According to RPBE//r2SCAN+rVV10, the etch step HF(g) → F (on 3 Ru) + H (on 3 Ru) (HF breaking its H-F bond) on clean Ru(0001) surface (surface unit cell of 1.01 nm²) (remark: not checked against measurements) has an activation energy E$_a$, referenced to the adsorbed state of 0.46 eV, a TS energy relative to separated reactants of 0.55 eV, an E$_a$,rev of 0.96 eV and an overall activation barrier (maximum energy increase from any state to a subsequent one) of 0.55 eV. According to r2SCAN+rVV10, the reaction O-H* + SiMe3(NMe2) → O-SiMe3* + HNMe2 (SiMe3(NMe2) = (dimethylamino)trimethylsilane) on amorphous Al2O3 with 7.2 OH per nm² (1.11 nm² cell) (remark: this method missed its lab check on barriers; a higher saddle may lie on the way; one patch of a glass that a learned potential made; the saddle may be that of another motion; the slab has a lower form) has an activation energy E$_a$ referenced to the adsorbed state of 0.79 eV and a TS energy relative to separated reactants of -0.39 eV. At the rev-vdW-DF2//r2SCAN+rVV10 level, the etch step (*GeH)(*Si)2SiF + HF(g) → (*Si)2SiF2 + *GeH2 (HF breaking the Si-Ge dimer bond) on Si0.5Ge0.5(100)-(2×1), with one H on each dimer atom (at the Si that starts bonded to F at 1.62, Si at 2.35, Si at 2.36 and Ge at 2.46 Å, whose 2.46 Å bond breaks, 1.22 nm² cell) (remark: r2SCAN+rVV10 missed its lab check on barriers; one random arrangement of the alloy) shows a forward barrier from the adsorbed state of 1.28 eV, a barrier height relative to the separated reactants of 0.93 eV and an activation energy of the reverse reaction of 2.28 eV. At the optB88-vdW//r2SCAN+rVV10 level, the reaction O-H* + GeH4 → O-GeH3* + H2 on amorphous Si$_2$N$_2$O surface model with NH$_2$, OH and NH groups at respective areal densities of 1.7, 3.4 and 3.4 nm⁻² (1.18 nm² surface unit cell) (remark: r2SCAN+rVV10 missed its lab check on barriers; its edge-sharing tetrahedra may be unusually reactive; one patch of a glass that a learned potential made; the slab has a lower form) shows an activation energy E$_a$ referenced to the adsorbed state of 1.47 eV and a TS energy relative to separated reactants of 1.14 eV. According to rev-vdW-DF2//r2SCAN+rVV10, the reaction CHO2* → H* + CO2 at a full inhibitor layer of HCOOH (bound by HCOOH → CHO2* + ½ H2; 6.7 per nm²) on clean Cu(111) surface (1.48 nm² surface unit cell) (remark: r2SCAN+rVV10 missed its lab check on layers' densities and losses; a higher saddle may lie on the way; other bonds change too) has an activation energy (E$_{act}$) of 0.86 eV. According to rev-vdW-DF2//r2SCAN+rVV10, the reaction O-[C3H9Si]* + Ru(acac)2(CO)2 → O-Ru(acac)(CO)2* + [C3H9Si]acac (Ru(acac)2(CO)2 = bis(acetylacetonato)dicarbonylruthenium) at a full inhibitor layer of (dimethylamino)trimethylsilane (bound by SiMe3(NMe2) + H* → SiC3H9* + C2H7N; 2.8 per nm²), less one molecule per cell, on a-SiO$_2$ slab with 4.1 surface OH per nm² (1.45 nm² surface unit cell) (remark: not checked against measurements; a higher saddle may lie on the way; crowded by its periodic images; one patch of a glass that a learned potential made; the slab has a lower form) has an activation energy E$_a$ referenced to the adsorbed state of 3.18 eV. According to r2SCAN+rVV10, the reaction O-Hf(MeCp)2(OMe)* + H2O → O-Hf(MeCp)2(OH)* + MeOH (co-reactant's ligand exchange; following O-H* + Hf(MeCp)2Me(OMe) → O-Hf(MeCp)2(OMe)* + CH4; the grafted Hf is bonded to one O of the surface) on hydroxylated ($\bar{1}$11) surface of monoclinic HfO$_2$, bearing 2.3 terminal and 2.3 bridging OH groups per square nanometre (surface cell area 1.31 nm²) (remark: this method missed its lab check on barriers; a higher saddle may lie on the way; the barrier may be largely the molecule's release from another site) has an E$_a$ (relative to the adsorbed state) of 1.63 eV, a transition state energy with respect to the isolated reactants of 0.35 eV and a backward barrier from the adsorbed products of 0.93 eV. At the PBE0-D3(BJ) on r2SCAN+rVV10 geometries level, the reaction Al-O + H2O → Al-OH + H-O of one molecule with one Al-O bond in MgAl$_2$O$_4$ in the amorphous state (for cleavage of one typical 1.91 Å bond between the Al under attack (bound to 6 O) and the departing O (bound to 3 Al and 1 Mg, at 91°, 95° and 166° to that bond)) (remark: barely checked against measurements; a learned potential made the glass; other bonds change too; probably about 0.2 eV too low, to judge by coupled cluster on molecules; the search is unsure in glasses with a metal; includes the molecule's move from another atom, where it may react more easily) shows a reaction barrier measured from the molecule's most stable state beside the bond of 2.67 eV. At the RPBE//r2SCAN+rVV10 level, the reaction nPrCOOH → C4H7O2* + H* (by C-H scission; nPrCOOH = butanoic acid) on bare W(110) (1.13 nm² cell) (remark: r2SCAN+rVV10 missed its lab check on barriers; the adsorbed molecule has a nearly broken bond) shows an activation energy E$_a$ referenced to the adsorbed state of 0.55 eV. At the rev-vdW-DF2//r2SCAN+rVV10 level, the reaction GaCl2* → GaCl* + Cl* (decomposition of an adsorbed fragment; the group's Cl moves to a surface Si atom that is three or more bonds from its site, and its Ga atom bonds to a surface Si atom that is two bonds from its site) at the two atoms of one dimer (Si-GaCl2 and Si-Cl) on otherwise clean Si(001)-2×1 (2.36 nm² cell) (remark: r2SCAN+rVV10 missed its lab check on barriers; a lower path may exist; a state with two lone dangling bonds may have a lower, spin-polarized form; the reference surface isn't in its lowest form) shows a forward barrier from an intermediate state of 0.02 eV and a reverse reaction barrier of 0.52 eV. At the RPBE//r2SCAN+rVV10 level, the ligand transfer O* + SO2Cl2 → O-SO2Cl* + Cl*, which hands Cl to a top Ga atom (originally bonded to 3 O) on bare beta-Ga$_2$O$_3$(010) (surface unit cell of 1.37 nm²) (remark: not checked against measurements; the surface is metastable, as it has a lower form) shows an activation energy E$_a$, referenced to the adsorbed state of 0.53 eV, a TS energy relative to separated reactants of 0.64 eV, an E$_a$,rev of 2.91 eV and an overall activation barrier (maximum energy increase from any state to a subsequent one) of 0.64 eV. According to RPBE//r2SCAN+rVV10, the etch step (*C)3Si(OH) + H2O(g) + H2O(g) → (*C)2Si(OH)2 + *CH + H2O(g) (H2O breaking the Si-C back bond, with a second H2O as the proton's relay) on 4H-SiC(0001) with all surface Si atoms passivated by one OH each (0.98 nm² supercell) (remark: r2SCAN+rVV10 missed its lab check on barriers; a higher saddle may lie on the way; on the hexagonally stacked one of this polytype's two terraces; the saddle covers only a later part of the step) has a forward barrier from the adsorbed state of 5.55 eV and a barrier height relative to the separated reactants of 5.33 eV. According to rev-vdW-DF2//r2SCAN+rVV10, the reaction Ru(EtCp)* + H2 → RuH* + EtCpH on amorphous Ta2O5 with 4.7 OH per nm², carrying the product of O-H* + Ru(EtCp)2 → O-Ru(EtCp)* + EtCpH (1.27 nm² cell) (remark: not checked against measurements; a lower path may exist; one patch of a glass that a learned potential made; the adsorbed molecule has a nearly broken bond; the saddle covers only part of the step; the slab has a lower form) has an activation energy E$_a$ referenced to the adsorbed state of 1.28 eV. At the ωB97M-V//r2SCAN+rVV10 level, the reaction C3H8(g) → CH(CH3)2* + H* (dissociative adsorption; CH(CH3)2 goes to the Ga atom and H to the N atom) at two bonded surface atoms (bare Ga and bare N) on bare GaN(10$\bar{1}$0) surface (surface cell area 1.32 nm²) (remark: r2SCAN+rVV10 missed its lab check on barriers) shows an E$_a$ (relative to the adsorbed state) of 1.35 eV, a transition state energy with respect to the isolated reactants of 0.75 eV, a reverse reaction barrier of 2.63 eV and an effective energy barrier (largest climb from any state to any later state on the path) of 1.35 eV. At the r2SCAN+rVV10 level, the reaction Ge2H6(g) → GeH3* + GeH3* (dissociative adsorption; GeH3 goes to the Si atom and GeH3 to the P atom) at the two atoms of one dimer (bare Si and bare P) on otherwise H-passivated Si(001)-2×1 surface (surface cell area 2.36 nm²) (remark: this method missed its lab check on barriers) shows an E$_a$ (relative to the adsorbed state) of 0.61 eV, a transition state energy with respect to the isolated reactants of 0.20 eV, a reverse reaction barrier of 0.99 eV and an effective energy barrier (largest climb from any state to any later state on the path) of 0.61 eV. According to RPBE//r2SCAN+rVV10, the reaction HfCl3* → HfCl2* + Cl* (further dissociation; following HfCl4 → HfCl3* + Cl*; the grafted Hf is bonded to three O of the surface) on adsorbate-free anatase TiO$_2$(101) (surface cell area 1.16 nm²) (remark: not checked against measurements) has a forward reaction barrier, E$_a$,fwd of 0.23 eV and a reverse reaction barrier of 0.06 eV. According to rev-vdW-DF2//r2SCAN+rVV10, the reaction SiH2I2 → SiH2I* + I* on non-crystalline Si$_3$N$_4$ with 4.3 surface NH$_2$ and 4.3 surface NH per square nanometer (1.16 nm² surface unit cell) (remark: r2SCAN+rVV10 missed its lab check on barriers; its edge-sharing tetrahedra may be unusually reactive; one patch of a glass that a learned potential made; the adsorbed molecule has a nearly broken bond; the slab has a lower form) has an activation energy E$_a$ referenced to the adsorbed state of 0.89 eV. At the r2SCAN+rVV10 level, the reaction SiMe3(NMe2) → SiMe3* + NMe2* (dissociative adsorption) on bare MgO(100) (1.41 nm² cell) (remark: this method missed its lab check on barriers; the saddle covers only part of the step) shows an E$_a$ (relative to the adsorbed state) of 1.31 eV, a transition state energy with respect to the isolated reactants of 0.44 eV, a reverse reaction barrier measured from an intermediate of 0.26 eV and an effective energy barrier (largest climb from any state to any later state on the path) of 1.31 eV. At the optB88-vdW//r2SCAN+rVV10 level, the reaction HfCp(OMe)3 → Hf(OMe)3* + C5H5* (HfCp(OMe)3 = (cyclopentadienyl)trimethoxohafnium) on clean Co(0001) surface (0.84 nm² surface unit cell) (remark: r2SCAN+rVV10 missed its lab check on barriers; crowded by its periodic images; the saddle covers only part of the step; the saddle may be that of another motion) shows an activation energy E$_a$ referenced to the adsorbed state of 0.57 eV and a TS energy relative to separated reactants of -1.16 eV. According to r2SCAN+rVV10, the reaction H2 → H* + H* (dissociative adsorption) on InGaZnO$_4$ (amorphous, bare surface) (1.16 nm² surface cell) (remark: this method missed its lab check on barriers; one patch of a glass that a learned potential made) has a forward barrier from the adsorbed state of 0.18 eV and an E$_{TS}$ relative to the separated reactants of -0.06 eV. At the RPBE//r2SCAN+rVV10 level, the reaction Te (adatom) + Ge (top layer) → Te (top layer) + Ge (adatom) (an adatom's exchange into the top layer) on clean Si(001)-(2×1) surface with Ge as the topmost atomic layer (surface cell area 2.36 nm²) (remark: not checked against measurements) shows a forward reaction barrier, E$_a$,fwd of 0.92 eV, a reverse reaction barrier of 1.22 eV and an effective energy barrier (largest climb from any state to any later state on the path) of 0.93 eV. According to r2SCAN+rVV10, the reaction SiH4(g) → SiH3* + H* (dissociative adsorption) at the two atoms of one dimer (bare Si and bare Si) on clean Si(001)-(2×1) surface with a nearby Sb atom in the nearest equivalent top site without a bond to the reaction site (surface cell area 2.36 nm²) (remark: this method missed its lab check on barriers) has an E$_a$ (relative to the adsorbed state) of 0.23 eV, a transition state energy with respect to the isolated reactants of -0.14 eV, a reverse reaction barrier of 2.18 eV and an effective energy barrier (largest climb from any state to any later state on the path) of 0.23 eV. At the rev-vdW-DF2//r2SCAN+rVV10 level, the reaction SiH2Cl2(g) → SiHCl2* + H* (dissociative adsorption) at the two atoms of one dimer (bare Ge and bare Ge) on clean Ge0.875Sn0.125(001)-2×1, strained to the lattice of Ge (−1.9%) (2.56 nm² cell) (remark: r2SCAN+rVV10 missed its lab check on barriers; one random arrangement of the alloy) shows an E$_a$ (relative to the adsorbed state) of 0.59 eV, a transition state energy with respect to the isolated reactants of 0.25 eV, a reverse reaction barrier of 1.53 eV and an effective energy barrier (largest climb from any state to any later state on the path) of 0.59 eV. According to HSE06-D3(BJ)//r2SCAN+rVV10 with a ωB97M-V cluster correction, the etch step (*Ge)(*GeH)GeF2 + HCl(g) → (*Ge)GeClF2 + *GeH2 (HCl breaking the Ge-Ge chain bond; once the site has reacted with 1 HF) on H-terminated Ge(110) (one H per surface Ge atom) (1.36 nm² supercell) (remark: r2SCAN+rVV10 missed its lab check on barriers) has a forward barrier from the adsorbed state of 1.99 eV, a barrier height relative to the separated reactants of 1.75 eV and an activation energy of the reverse reaction of 1.26 eV.